Simulation summary

According to DFT (r2SCAN), Al12Ru4Zr3 (#63) has a shear modulus of 93 GPa and a Young's modulus E of 232 GPa.